Calculated properties

Q: What does DFT-r2SCAN give for Rb4LiCu3F12 in I4/mmm?
A: The net magnetic moment is 0.0 μB/atom.

Task: estimate the DFT-r2SCAN result for Sc5Ga2Ge in I4/mcm.
Answer: net magnetic moment 0.1 μB/atom

Q: What does r2SCAN+rVV10 give for YICl in C2/m?
A: The net magnetic moment is 0.0 μB/atom.

Q: What does r2SCAN+rVV10 give for Ba3AlO in Pm-3m?
A: The net magnetic moment is 0.1 μB/atom.